formula & symmetry & functional & V/N [Å3/atom] \\
\hline
HfZrSi$_{2}$O$_{8}$ & P2, no. 3 & GGA-PBE & 11.5 \\